PBE gives monoclinic LaScAl2O6 (No. 14) an average La-site bond length (4 nearest neighbors) of 2.368 Å. PBEsol predicts that YScLa2O6 (P21/c) has an average La-site bond length (4 nearest neighbors) of 2.402 Å.